formula	symmetry	case	method	result	experiment
CdSnO3	C2/m	-0.8% biaxial strain in the (100) plane	PBEsol	lattice constant a 12.06 Å; lattice constant b 3.231 Å; lattice constant c 7.280 Å; density 6.824 g/cm³; mean distance to the nearest neighbour 2.057 Å; shortest distance from O to its first shell of neighbours 1.992 Å	unstrained CdSnO3 (perovskite type, Pnma): density 7.615 g/cm³ (X-ray cell volume)
ordered PdNiGe0.5Si1.5	Pm	-	PBEsol	lattice constant a 5.394 Å; lattice constant b 3.405 Å; lattice constant c 5.907 Å; density 7.456 g/cm³; mean distance to the nearest neighbour 2.345 Å; β of the conventional cell 90.42 °	-